DFT results

HSE06@PBE run on phosphorus, point defect Sb_{P} in a sheet, 3.12% Sb-doped (remark: doubtful) finished: CBM depth below vacuum = 4.05 eV
GFN1-xTB (tight binding) run on TiMoS4 (P-6m2, #187) (remark: doubtful: it relaxed to a cell whose proportions differ from the given one's by over 8%) finished: electronic DOS in a window of about ±0.4 eV centered on the Fermi energy = 0.438 states/eV per atom
PBEsol run on L12 MnNi3 (Pm-3m) finished: electronic DOS in a window of about ±0.4 eV centered on the Fermi energy = 1.062 states/eV per atom, spin polarization around the Fermi energy = 4.97 %, maximum local spin moment = 3.202 μB [experiment: ordered moment = 3.18 μB (powder, for Mn, ordered, W = 0.905, neutron diffraction)]
PBEsol run on (001) ytterbium telluride surface (Fm-3m, #225), 9.3 Å thick layer finished: E_surf = 0.46 J m⁻²
r²SCAN run on chalcopyrite zinc germanium phosphide finished: highest Γ-point phonon frequency of the simulation cell = 396.8 cm⁻¹
PET-OMAD-S (machine-learned potential) run on (001) NbAl12 surface (Im-3, #204), 11.4 Å thick layer finished: E_surf = 1.25 J m⁻²
LDA run on HfTaSe2Te2 (Pm, #6), freestanding sheet, number of layers: 2 finished: electronic DOS in a window of about ±0.2 eV centered on the Fermi energy = 0.503 states/eV per atom
PBE+D3(BJ) run on In4Se3S (P3m1, #156), point defect I_{Se} (site 1 of 3), 1 out of 12 finished: calculated maximum gap around the Fermi energy = 0.410 eV, calculated E_LUMO − E_HOMO = 0.000 eV
PBEsol run on Ta3Ge2Si4 (C222) finished: formation energy from the elements = -0.48 eV/atom
r²SCAN run on (0001) Tl6TeO6 surface (R-3, #148), 7.5 Å thick layer (remark: doubtful: it includes the strain energy of another functional's geometry) finished: E_surf = 0.15 J m⁻²
revPBE run on WMoS4 (Pm, #6), freestanding sheet, 1 layer thick finished: ionization energy = 5.70 eV
MACE-MPA-0 (machine-learned potential) run on TiGe2O6 (C2, #5) finished: arithmetic mean of the Voigt and Reuss shear moduli = 19.80 GPa, polycrystalline Young's modulus (Hill) = 46.78 GPa, highest Γ-point phonon frequency of the simulation cell = 861.9 cm⁻¹, Poisson's ratio from the Hill-averaged bulk and shear moduli = 0.181, longitudinal sound velocity v_l (polycrystalline) = 3.946 km/s, v_t (polycrystal) = 2.462 km/s
PBE run on Fe3Co2Ni (P4/mmm, #123) finished: lattice parameter a = 2.871 Å, lattice constant c = 8.412 Å
PBEsol run on TaNbAsP (Imm2), (010) surface, 6.8 Å film finished: work function φ = 4.51 eV
HSE06@PBE run on BiSb3Se4Te2 (Pm), sheet, 2 layers finished: calculated bandgap = 0.84 eV
LDA run on SnSi2Ge3 (Cm, #8), point defect Sn_{i} (q = 0), 36-atom simulation cell finished: calculated maximum gap around the Fermi energy = 0.241 eV, calculated E_LUMO − E_HOMO = 0.000 eV
SevenNet-0 (machine-learned potential) run on Mn2NiZn (P4/mmm, #123) finished: bulk modulus K = 125 GPa
PBEsol run on MgAg (R-3m, #166) finished: electronic DOS in a window of about ±0.2 eV centered on the Fermi energy = 0.315 states/eV per atom, mean Fermi velocity ⟨v_F⟩ = 11.24 10⁵ m/s, arithmetic mean of the Voigt and Reuss shear moduli = 21.58 GPa, polycrystalline Young's modulus (Hill) = 58.67 GPa, C11 = 113.1 GPa, C12 = 50.16 GPa
PBEsol run on (110) R-niobium(V) oxide surface (C2/m, #12), 11.0 Å thick layer finished: E_surf = 0.69 J m⁻²
HSE06 run on HfSnS2Se2 (P3m1) finished: calculated maximum gap around the Fermi energy = 1.277 eV, calculated E_LUMO − E_HOMO = 1.277 eV
PBE run on Co2B (I4/mcm), (101) surface, 8.1 Å film finished: net magnetic moment μ = 0.72 μ_B/atom
optB88-vdW run on Ni23B6 (Fm-3m), Pt substituting for Ni (next to 4 Ni), 1 in 23 (remark: doubtful: it includes the strain energy of another functional's geometry) finished: substitution energy E_sub = -0.35 eV
PBE run on AlGa3N4, sheet finished: highest Γ-point phonon frequency of the simulation cell = 837.9 cm⁻¹
PBE run on Ta12GaGe3 (Fm-3, #202) (remark: doubtful) finished: electronic DOS in a window of about ±0.4 eV centered on the Fermi energy = 0.990 states/eV per atom
revTPSS run on magnesium metasilicate, (100) slab, thickness ≈ 10 Å, indices referred to the ordered cell finished: calculated bandgap = 3.40 eV
PBEsol run on scheelite strontium tungstate finished: mean atomic volume = 14.4 Å^3/atom
PBE+D3(BJ) run on Ga4AsP3 (P-43m) finished: bulk modulus K = 82 GPa
PBEsol run on Li2RhGa (F-43m, #216), point defect Pd_{Rh}, 1 out of 8 (remark: doubtful) finished: substitution energy E_sub = -0.30 eV
r²SCAN run on ThPdSn (F-43m, #216) finished: lattice parameter a = 6.779 Å
PBEsol run on (100) TaNb3O8 surface (Cmmm, #65), 6.9 Å thick layer finished: work function φ = 4.01 eV
HSE06@PBE run on In3GaO6 (R3, #146) finished: calculated maximum gap around the Fermi energy = 2.623 eV, calculated E_LUMO − E_HOMO = 2.623 eV
LDA run on (010) wolframite indium tantalate surface (P2/c, #13), 17.4 Å thick layer finished: calculated bandgap = 3.08 eV